Calculated properties

* zirconium nickel rhodium boride Zr2Ni2Rh4B [I4/mmm, No. 139]: r2SCAN meta-GGA size of the Ni NMR quadrupolar coupling CQ 2.30 MHz, highest NQR transition frequency for Ni 1.15 MHz, principal component of the electric field gradient at the rhodium site -5.28 ×10²¹ V/m², quadrupole asymmetry parameter for rhodium 0.50, principal component of the electric field gradient at the boron site 0.21 ×10²¹ V/m², quadrupole asymmetry parameter for boron 0.00